According to hybrid DFT (HSE06), a thin film exposing the (10-10) face of Sn2MnY6 (film thickness ~14 Å, plane indexed on the ordered lattice) has a work function of 3.1 eV.
According to DFT (PBEsol), the (100) surface of SrPtAgGa2 (P4/nmm) (8.8 Å film) has a work function of 3.7 eV.
According to hybrid DFT (HSE06), a PtZrGe(010) slab (Pnma) (5.9 Å thick layer) has a work function of 4.4 eV.
According to DFT (LDA), the (100) surface of PtTe5 (P2/m) (10.2 Å film) has a work function of 4.9 eV.
At the hybrid DFT (HSE06) level, an AlCuLu(10-10) slab (P-62m) (6.0 Å thick layer) shows a work function of 3.4 eV.
At the DFT (PBEsol) level, a L12 Rh3V(311) slab (6.8 Å thick layer) shows a work function of 4.5 eV.
According to hybrid DFT (HSE06), a thin film exposing the (100) face of CrB (approximately 9 Å thick, with Ta on the outermost Cr sites) has a work function of 4.7 eV.
At the HSE03 level, a Pt2RhRu3(11-20) slab (P3m1) (8.1 Å thick layer) shows a work function of 4.8 eV.
According to optPBE-vdW, a Ga4Co5Cr(101) slab (P4/mmm) (8.3 Å thick layer) has a work function of 4.4 eV.
At the DFT (PBEsol) level, a thin film exposing the (100) face of PtSr2Ba3 (≈9-Å-thick layer with the outermost Ba substituted by Rb, indices in the ordered crystal's lattice basis) shows a work function of 2.3 eV.
According to DFT (r2SCAN), a thin film exposing the (100) face of Zn2Pd3Pt2 (≈13-Å-thick layer with the outermost Pd substituted by Cu, indices in the ordered crystal's lattice basis) has a work function of 4.7 eV.
According to DFT (PBEsol), the (110) surface of CaMgAu2 (P4/mmm) (9.7 Å film) has a work function of 3.3 eV.
According to optB86b-vdW, the (110) surface of Y4AgZn (P4/mmm) (12.5 Å film) has a work function of 3.3 eV.
According to DFT (PBEsol), a Zn2Au2LaMg(10-10) slab (P-3m1) (11.6 Å thick layer) has a work function of 4.3 eV.
According to DFT (r2SCAN), a Ga2ZnPd2Y(10-10) slab (P-3m1) (11.0 Å thick layer) has a work function of 4.4 eV.
According to DFT (PBEsol), a thin film exposing the (100) face of NiCuO2 (film thickness ~7 Å, plane indexed on the ordered lattice) has a work function of 4.9 eV.
According to DFT (PBEsol), a ZnPt5Ta4(101) slab (P4/mmm) (8.3 Å thick layer) has a work function of 4.6 eV.
According to rev-vdW-DF2, a CuCsF3(100) slab (I4/mcm) (6.5 Å thick layer) has a work function of 5.5 eV.
According to DFT (PBEsol), the (100) surface of Ba2Y2Bi2S (I4/mmm) (7.7 Å film) has a work function of 2.8 eV.
According to DFT (PBEsol), a thin film exposing the (110) face of PdIrNb2 (approximately 8 Å thick, with Ta on the outermost Nb sites) has a work function of 4.4 eV.
At the DFT (r2SCAN) level, an In3Ag7(100) slab (C2/m) (14.6 Å thick layer) shows a work function of 4.2 eV.
At the DFT (PBEsol) level, the (110) surface of Hf3ZnO (Cmcm) (9.6 Å film) shows a work function of 3.8 eV.
At the DFT (PBEsol) level, a NiRhRu4(11-20) slab (P3m1) (5.3 Å thick layer) shows a work function of 4.6 eV.
According to hybrid DFT (HSE06), a NiPt3La3(100) slab (Imm2) (8.1 Å thick layer) has a work function of 3.1 eV.